First-principles data

Crystal  Symmetry  System  Functional  Remark  Result
clean (110)-oriented RuAl surface  -  surface Al atom (bonded to 6 Ru and 3 Al, and to C and Ru of the adsorbate; level with the adsorbate-free surface's top heavy atom) beside intact adsorbed tricarbonyl(1,3-cyclohexadiene)ruthenium, θ = 1.00 nm⁻²  r2SCAN+rVV10  -  minimum bond distance r_min(Al–Ru) 2.50 Å; longest Al–Ru bond length 2.72 Å; d_min(Al–Al) 2.91 Å; length of the longest aluminum–aluminum bond 3.01 Å; distance from surface Al to the bonded C atom of the adsorbate 2.31 Å; distance from surface Al to the bonded Ru atom of the adsorbate 2.64 Å
gaseous GeMe3(NSi2H6)  -  name: (disilylamino)trimethylgermane  B2GP-PLYP-D3(BJ)//ωB97X-D3(BJ)  not checked against measurements  first vertical ionization energy 8.99 eV; ionization energy (adiabatic) 8.46 eV
gas-phase reaction MoCl5 + SiH3NHSiH3 → Mo(N(SiH3)2)Cl4 + HCl  -  second reactant: a molecular model of an imide bridge; surface modeled: silicon nitride  PBE0-D3(BJ)//ωB97X-D3(BJ) (ωB97X-V for some structures)  not checked against measurements  doublet TS enthalpy relative to isolated reactants (T = 298 K) 19.2 kJ mol⁻¹
clean monoclinic ZrO₂(1̄11) surface  -  surface Zr atom (bonded to 6 O and H; 1.3 Å below the adsorbate-free surface's top heavy atom) beside intact adsorbed HfCp(NMe2)3, θ = 0.75 nm⁻²  r2SCAN on r2SCAN+rVV10 geometries  -  Zr Bader charge (ground state) 2.62 e
(OH + H)/Si(100)-(2×1) (one pair per dimer, all OH on one side of the row)  -  Cl atom (in ClMoO2; bonded to Mo) of the adsorbed product of the step O-H* + MoO2Cl2 → O-MoO2Cl* + HCl, θ = 0.85 nm⁻²  PBEsol ΔSCF on r2SCAN+rVV10 geometries  its lab check passed, but had no case like this; the product may have lower forms; less sure, as electrons probably drifted into a level that the hole pulls down  chlorine 2p3/2 ionisation energy referred to the adsorbate-free surface's vacuum level after calibration against a single measured line 203.99 eV
slab model of the monoclinic Hf₀.₅Zr₀.₅O₂ (1̄11) surface (P21/c, free-standing, 5 cation layers)  -  Hf and Zr ordered on alternate planes, bare slab biaxially strained by +3%  r2SCAN+rVV10  not checked against measurements  average bond length d_avg in cation layer 1 from the surface (mean of both sides of the slab) 2.131 Å; average bond length d_avg in cation layer 2 from the surface (mean of both sides of the slab) 2.149 Å; average bond length d_avg in cation layer 3 from the surface (mean of both sides of the slab) 2.148 Å
Li₂AuSn  F4̄3m, No. 216  geometry optimized at the r²SCAN level  r2SCAN + SOC  -  ballistic-limit conductance per cross-sectional area, current crossing the (001) plane 0.596 ×10¹⁵ S/m²; ballistic-limit conductance per cross-sectional area, current crossing the (110) plane 0.599 ×10¹⁵ S/m²; ballistic-limit conductance per cross-sectional area, current crossing the (111) plane 0.616 ×10¹⁵ S/m²
trisilylamine adsorbed on AlN(0001), with NH2 on three in four of the top Al atoms and NH3 on the rest  -  molecular adsorption, coverage 1.00 nm⁻²  RPBE-D3//r2SCAN+rVV10  not checked against measurements; the slab has an unscreened polarization field  adsorption energy E_ads (negative = exothermic) -0.50 eV